DFT results

With r²SCAN, we obtain for a neutral gallium monovacancy (V_Ga) in In₃GaS₃Se₃ (space group R3, #146) (40-atom host supercell) a mean outward relaxation of the nearest neighbours around the defect of 0.001 Å and a maximum atomic displacement in the host lattice of 0.198 Å.
With r²SCAN, we obtain for a neutral Cr vacancy in CrN2 (space group P63/mmc) (54-atom cell) a mean outward relaxation of the nearest neighbours around the defect of 0.080 Å and a maximum atomic displacement in the host lattice of 0.087 Å.
With r2SCAN+rVV10, we obtain for a neutral tungsten monovacancy (V_W) (site 2 of 2) in NbW₂S₃Se₃ (space group P3m1, #156) (36-atom host supercell) a mean outward relaxation of the nearest neighbours around the defect of 0.018 Å and a maximum atomic displacement in the host lattice of 0.173 Å.
With r²SCAN, we obtain for a neutral manganese monovacancy (V_Mn) (site 1 of 2) in Cs₂Mn₃Se₄ (cesium manganese selenide) (space group Ibam, #72) (36-atom host supercell) (remark: not the ground state) a mean outward relaxation of the nearest neighbours around the defect of 0.185 Å and a maximum atomic displacement in the host lattice of 0.247 Å.
Calculations on a neutral aluminum antisite on the arsenic site (Al_As) (site 1 of 3) in Ga₄Al₂P₃As₃ (space group Pm, #6) (24-atom host supercell) with r²SCAN yield a mean outward relaxation of the nearest neighbours around the defect of 0.087 Å and a maximum atomic displacement in the host lattice of 0.123 Å.
Calculations on a neutral magnesium antisite on the scandium site (Mg_Sc) in Sr-Mg-Sc-Au compound SrMg₂ScAu₄ (space group R-3m, #166) (32-atom host supercell) with GGA-PBEsol yield a mean outward relaxation of the nearest neighbours around the defect of -0.023 Å and a maximum atomic displacement in the host lattice of 0.058 Å.
Calculations on a neutral Pd vacancy in YPdGa2Al4 (space group P4/mmm) (32-atom cell) with r²SCAN yield a mean outward relaxation of the nearest neighbours around the defect of -0.087 Å and a maximum atomic displacement in the host lattice of 0.087 Å.
Calculations on a neutral arsenic monovacancy (V_As) in K₂PtAs₂ (potassium platinum arsenide) (space group C2/c, #15) (30-atom host supercell) with r²SCAN yield a mean outward relaxation of the nearest neighbours around the defect of -0.261 Å and a maximum atomic displacement in the host lattice of 0.817 Å.
Calculations on a neutral Mg-on-Pd antisite (next to 2 Mg, 8 Pd and 2 W) in MgWPd6 (space group P4/mmm) (32-atom cell) with r²SCAN yield a mean outward relaxation of the nearest neighbours around the defect of 0.014 Å and a maximum atomic displacement in the host lattice of 0.134 Å.
With r2SCAN+D3(BJ), we obtain for a neutral tin monovacancy (V_Sn) in PdSnSe₄ (palladium tin selenide) (space group C2/m, #12) (36-atom host supercell) a mean outward relaxation of the nearest neighbours around the defect of -0.319 Å and a maximum atomic displacement in the host lattice of 0.715 Å.
Calculations on a neutral tellurium antisite on the gallium site (Te_Ga) (site 1 of 2) in ordered In₀.₆₂₅Ga₀.₃₇₅Te (space group I4/mmm, #139) (32-atom host supercell) with r²SCAN yield a mean outward relaxation of the nearest neighbours around the defect of 0.154 Å and a maximum atomic displacement in the host lattice of 0.220 Å.
Calculations on a neutral oxygen monovacancy (V_O) (site 2 of 4) in silver(II) sulfate (space group P-1, #2) (36-atom host supercell) with r²SCAN yield a mean outward relaxation of the nearest neighbours around the defect of -0.376 Å and a maximum atomic displacement in the host lattice of 1.395 Å.
Calculations on a neutral arsenic monovacancy (V_As) (site 5 of 5) in Ga₄Al₃P₂As₅ (space group Cm, #8) (42-atom host supercell) with HSE06 yield a mean outward relaxation of the nearest neighbours around the defect of -0.184 Å and a maximum atomic displacement in the host lattice of 0.447 Å.
With r²SCAN, we obtain for a neutral tin antisite on the manganese site (Sn_Mn) in Mn-Co-Sn compound MnCo₂Sn (space group P4/mmm, #123) (32-atom host supercell) a mean outward relaxation of the nearest neighbours around the defect of 0.040 Å and a maximum atomic displacement in the host lattice of 0.089 Å.
Calculations on a neutral indium monovacancy (V_In) (site 2 of 4) in ordered In₀.₆₂₅Al₀.₃₇₅N (space group Pm, #6) (32-atom host supercell) with HSE06 yield a mean outward relaxation of the nearest neighbours around the defect of 0.112 Å and a maximum atomic displacement in the host lattice of 0.205 Å.
With r²SCAN, we obtain for a neutral Cu vacancy in CuTi2O5 (space group C2/c) (32-atom cell) a mean outward relaxation of the nearest neighbours around the defect of 0.140 Å and a maximum atomic displacement in the host lattice of 0.270 Å.
With r²SCAN, we obtain for a neutral O vacancy (next to 1 Pb and 2 Ti) in TiPbO4 (space group I41md) (24-atom cell) a mean outward relaxation of the nearest neighbours around the defect of 0.020 Å and a maximum atomic displacement in the host lattice of 0.827 Å.
Calculations on a neutral lanthanum monovacancy (V_La) (next to 3 Ag and 10 Mg) in Mg-La-Pt-Ag compound Mg₄La₂PtAg (space group Amm2, #38) (32-atom host supercell) with r²SCAN yield a mean outward relaxation of the nearest neighbours around the defect of -0.065 Å and a maximum atomic displacement in the host lattice of 0.202 Å.
Calculations on a neutral beryllium monovacancy (V_Be) in BeHg₃Te₄ (beryllium mercury telluride) (space group P-43m, #215) (32-atom host supercell) with r²SCAN yield a mean outward relaxation of the nearest neighbours around the defect of -0.035 Å and a maximum atomic displacement in the host lattice of 0.128 Å.
Calculations on a neutral platinum monovacancy (V_Pt) in Fe-Pt-Pd compound Fe₄PtPd₃ (space group Cmmm, #65) (32-atom host supercell) with GGA-PBEsol yield a mean outward relaxation of the nearest neighbours around the defect of -0.041 Å and a maximum atomic displacement in the host lattice of 0.078 Å.
Calculations on a neutral cobalt monovacancy (V_Co) in CoTeBr (space group Cm, #8) (36-atom host supercell) with r2SCAN+rVV10 yield a mean outward relaxation of the nearest neighbours around the defect of 0.106 Å and a maximum atomic displacement in the host lattice of 0.151 Å.
With r²SCAN, we obtain for a neutral tin antisite on the cobalt site (Sn_Co) (9-fold site) in Hf-Co-Sn compound HfCoSn (space group P-62c, #190) (36-atom host supercell) a mean outward relaxation of the nearest neighbours around the defect of 0.180 Å and a maximum atomic displacement in the host lattice of 0.238 Å.
Calculations on a neutral indium monovacancy (V_In) in Nb-In compound Nb₃In (space group P4/mmm, #123) (32-atom host supercell) with r²SCAN yield a mean outward relaxation of the nearest neighbours around the defect of -0.050 Å and a maximum atomic displacement in the host lattice of 0.097 Å.
With r²SCAN, we obtain for a neutral calcium monovacancy (V_Ca) (next to 11 Au and 5 Sn) in Ca-Au-Sn compound Ca₃Au₈Sn₃ (space group P-1, #2) (28-atom host supercell) a mean outward relaxation of the nearest neighbours around the defect of -0.003 Å and a maximum atomic displacement in the host lattice of 0.349 Å.